| Formula | Space group | System | Method | Remark | Result |
|---|---|---|---|---|---|
| Mn2IrRh2PtAl2 | I-4 | - | r²SCAN | - | density of states within about 0.4 eV of the Fermi level 0.229 states/eV per atom; spin polarisation near the Fermi level 53.30 %; largest spin moment on one atom 3.916 μB; energy relative to the P-4m2 order with 100% unlike pairs 13.12 meV/atom |
| BaAuN | C2/c | - | PET-OMat-S (machine-learned potential) | - | energy of formation -0.36 eV per atom |
| FrKMnF₅ | Pmmm | - | PBEsol | doubtful | hole mass (harmonic mean over directions) 2.052 m_e |
| NaLi₂YP₂ | P-3m1 | on the lattice of NaLi2AcP2 | PBEsol | - | bulk modulus 13 GPa |
| LiFeSn₂O₆ | R3 | spins up-up-down | SCAN+rVV10 | - | net moment 0.17 μB per atom |
| NaLuRhSb | P-42m | - | r²SCAN | - | volume 20.7 Å³ per atom |
| La₄HF₃Cl₈ | Imm2 | at 0.5 GPa | HSE12 | - | computed band gap 5.87 eV |
| AlRhH6 | R-3m | - | r²SCAN | - | energy of formation 0.26 eV per atom |